First-principles data

formula & symmetry & case & theory & remark & result \\
\hline
a-HfO$_2$ (initially 6.7 OH/nm²) with 1.7 OH/nm² replaced by Cl & - & periodic surface cell, 1.20 nm² in area & r2SCAN+rVV10 & a rebuilt layer, which a real surface needn't reach; one patch of a glass that a learned potential made & mean net atomic charge (Bader) before modification, surface Hf that gains 1 added Cl neighbours 2.72 e; final-state mean Bader charge of surface hafnium bonded to 1 added Cl 2.71 e; ⟨d(Hf–O)⟩ of the intact back bonds before modification for surface Hf bonded to 1 of the added Cl atoms 2.121 Å; mean d(Hf–O) of intact back bonds, post-modification, surface Hf with 1 added Cl 2.152 Å \\
the reaction CH3CCHCCH2* → CH2CCHCCH2* + H* on Al/Ni-terminated NiAl(110) & - & - & r2SCAN+rVV10//rev-vdW-DF2 & not checked against measurements & ΔE$_{rxn}$ (species adsorbed separately) 0.03 eV \\
alpha-germanium monoselenide & Pnma & Cu interstitial (Cu$_\text{i}$), each chemical potential set to the energy per atom of the pure element & HSE06 & a lower state may be missing; not checked against measurements & formation energy with the Fermi level at midgap 0.64 eV; favoured charge state with the Fermi energy at the middle of the band gap 1 e; formation energy in the +1 charge state with the Fermi level at the valence band maximum -0.04 eV; formation energy in the -1 charge state with the Fermi level at the valence band maximum 2.04 eV \\
amorphous In-Ga-Zn-O (In:Ga:Zn = 1:1:2) & - & O atom (bonded to 1 Ga and 2 Zn; 3.56 Å from the defect) at interstitial H (charge +1; as a hydroxyl; nearest metals Zn at 2.6 Å, In at 2.6 Å, In at 2.8 Å, Zn at 2.8 Å and Ga at 3.0 Å) & HSE06 on r2SCAN geometries & such values missed their lab check; a learned potential made the glass & ¹⁷O C_Q 4.72 MHz \\
ruthenium–lanthanum neutral-atom pair in isolation & - & lowest electronic state found, interaction energy divided by the bare nuclear Coulomb repulsion & scalar-relativistic r2SCAN & not checked against measurements; r2SCAN's free La atom has a configuration that isn't the lowest in CCSD(T) & screening function φ(1.8 Å) -0.000163; screening function φ(2 Å) -0.000305 \\
monoclinic gallia & - & As dopant on an O site (As$_\text{O}$), 3-coordinate O site, mean O–Ga bond length 1.91 Å, spin-only moments 1 μB (charge 0) and 0 μB (charge -1) & HISS & one charge is never the lowest (negative U) & mass-weighted displacement ΔQ between charge states 0 and -1 3.55 amu^½ Å; ΔR$_{max}$ between charge states 0 and -1 0.25 Å \\
decomposition of adsorbed Rh(CH$_2$CHCH$_2$)$_3$ to adsorbed Rh(CH$_2$CHCH$_2$)$_2$ and adsorbed CH$_2$CHCH$_2$ on Rh(111) with 12.7 preadsorbed H atoms per nm² & - & slab area 1.57 × 10⁻¹⁴ cm² per cell & harmonic transition-state theory on RPBE//rev-vdW-DF2 & DFT didn't follow the whole path; may be too fast, as any rise to the separated fragments isn't counted; the reactant is unbound in this method, so this means little & log10 of the forward rate coefficient in s⁻¹ at 200 °C 8.3; log10 of the forward rate coefficient in s⁻¹ at 300 °C 9.1; log10 of the forward rate coefficient in s⁻¹ at 400 °C 9.6 \\
antipolar orthorhombic (Pbca) ZrO2 with Ba on 3.12% of the cation sites and compensating vacancies on 1.56% of the O sites & - & clamped to the polar phase's (111) plane at -3% biaxial strain, in its own lowest orientation, one quasi-random Zr31BaO63 cell & HSE06 on r2SCAN+rVV10 geometries & not checked against measurements & ΔE relative to the polar Pca2_1 film -29.0 meV per formula unit \\
bare W(110) & - & WCl5 adsorbed on a full inhibitor layer of acetylacetone (enol) (bound by Hacac → C5H7O2* + ½ H2; 2.7 per nm²), less one molecule per cell,, 1.48 nm² cell & transition-state theory on rev-vdW-DF2//r2SCAN+rVV10 & not checked against measurements; with estimated vibrations & k$_B$ T² d ln k$_{des}$/dT for molecular desorption at 400 °C 5.49 eV; base-10 logarithm of the rate constant for desorption of the intact molecule in s⁻¹ at 250 °C -35.3; base-10 logarithm of the rate constant for desorption of the intact molecule in s⁻¹ at 400 °C -23.5; base-10 logarithm of the rate constant for desorption of the intact molecule in s⁻¹ at 550 °C -16.1 \\
β-Si$_3$N$_4$(0001) surface with 6.0 NH$_2$ and 6.0 NH groups per nm² & - & N atom (in C10H24MoN3; bonded to 2 C and Mo) of the adsorbed product of the step N-H* + Mo(NtBu)2(NMe2)2 → N-Mo(NtBu)2(NMe2)* + HNMe2, at a coverage of 0.67/nm² & PBEsol ΔSCF on r2SCAN+rVV10 geometries & not checked against measurements; the product may have lower forms & core-level N 1s binding-energy shift (relative to N bonded to 2 C and Mo in gaseous Mo(NtBu)2(NMe2)2) -0.78 eV \\
amorphous In-Ga-Zn-O (In:Ga:Zn = 2:1:3) & - & O atom (bonded to 3 In; to 4 In without the defect; 3.48 Å from the defect) at interstitial H (charge +1; as a hydroxyl; nearest metals Zn at 2.4 Å, Zn at 2.4 Å, In at 2.7 Å, In at 2.8 Å and In at 2.8 Å) & r2SCAN & not checked against measurements; a learned potential made the glass; without the cell's charged background, about 0.2 eV higher per unit of positive charge; with the core hole its sign may differ & O 1s binding energy shift in the initial-state approximation, relative to the O mean in the pristine film -0.32 eV; initial-state O 1s core-level shift (CLS) from the same atom's binding energy in the pristine structure -0.38 eV \\
bare Ru(0001) slab & - & reaction Ru(tmm)(CO)3 → Ru(tmm)(CO)2* + CO* (Ru(tmm)(CO)3 = tricarbonyl(trimethylenemethane)ruthenium) at a full inhibitor layer of iodoethane (bound by EtI → C2H4* + I* + ½ H2; 2.5 per nm²), less one molecule per cell,, at a gas pressure of 10 Pa, in a 1.57 nm² simulation cell & transition-state theory on rev-vdW-DF2//r2SCAN+rVV10 & not checked against measurements; from a constrained structure, not a true saddle; the inhibitors move aside, over an unknown barrier; with estimated vibrations & k$_B$ T² d ln k/dT for the reaction from the adsorbed state at 250 °C 0.41 eV; log10 of the rate constant from the adsorbed state in s⁻¹ at 250 °C 9.1; log10 of the back-reaction rate constant in s⁻¹ at 250 °C 11.1; lg(r$_f$ / s⁻¹) per site, reverse reaction excluded, T = 250 °C 4.2 \\